Compound, Space group, Case, Functional, Remark, Result
Sn2S3Se, Ima2, +1% biaxial strain in the (001) plane, PBE+D3, doubtful, hole conductivity effective mass (directional harmonic mean) 0.742 m_0
InGa3N4, Pm, +1% uniaxial strain along [010], GGA-PBE, -, hole conductivity effective mass (directional harmonic mean) 0.299 m_0; elastic strain energy 0.886 meV per atom; σ_uniaxial (tensile > 0) 2.250 GPa
Cd4SeTe3, P3m1, +2% biaxial strain in the (0001) plane, GGA-PBE, -, hole conductivity effective mass (directional harmonic mean) 0.135 m_0; elastic strain energy 5.550 meV per atom; mean biaxial stress (tension positive) 1.237 GPa
InGa2B3N6, P3m1, at 4.5 GPa, GGA-PBE, -, hole conductivity effective mass (directional harmonic mean) 1.011 m_0
ScIn2GaO6, R3, -, r²SCAN, doubtful, hole conductivity effective mass (directional harmonic mean) 1.889 m_0
YTaBr7Cl, P1, -, PBE+D3(BJ), doubtful, hole conductivity effective mass (directional harmonic mean) 1.614 m_0
In2Ga3AlP6, Cm, -, GGA-PBEsol, -, hole conductivity effective mass (directional harmonic mean) 0.277 m_0
Cs2Ge2Cl3Br3, Cm, -, GGA-PBEsol, doubtful: the gap is so narrow that the bands may be inverted, hole conductivity effective mass (directional harmonic mean) 0.030 m_0
Li2TaNbO6, C2, +1.2% uniaxial strain along [010], GGA-PBEsol, -, hole conductivity effective mass (directional harmonic mean) 1.454 m_0; elastic strain energy 0.683 meV per atom; σ_uniaxial (tensile > 0) 1.955 GPa
BiSb3Se4Te2, Pm, -1.5% biaxial strain in the (001) plane, PBE+D3(BJ), -, hole conductivity effective mass (directional harmonic mean) 0.122 m_0; elastic strain energy 3.464 meV per atom; mean biaxial stress (tension positive) -1.257 GPa
In2GaAlAs2P2, Pmm2, +4.5% shear strain between [100] and [010], DFT-LDA, -, hole conductivity effective mass (directional harmonic mean) 0.125 m_0; elastic strain energy 3.761 meV per atom; shear stress component 1.141 GPa
LuScSi2O7, C2, -, GGA-PBEsol, -, hole conductivity effective mass (directional harmonic mean) 2.946 m_0
Al2SeS, P-6m2, -, DFT-LDA, -, hole conductivity effective mass (directional harmonic mean) 0.466 m_0; Voigt–Reuss–Hill shear modulus 19.66 GPa; Young's modulus (Voigt–Reuss–Hill average) 49.40 GPa; second-order elastic constant C11 108.2 GPa; second-order elastic constant C12 28.09 GPa
SnSiO4, P21/c, +2.4% biaxial strain in the (001) plane, GLLB-SC, -, hole conductivity effective mass (directional harmonic mean) 1.736 m_0
SnSi2GeO8, P-1, -, DFT-LDA, -, hole conductivity effective mass (directional harmonic mean) 1.337 m_0
Cd2Sc2InGaO8, C2/m, -2% biaxial strain in the (010) plane, WC, -, hole conductivity effective mass (directional harmonic mean) 1.432 m_0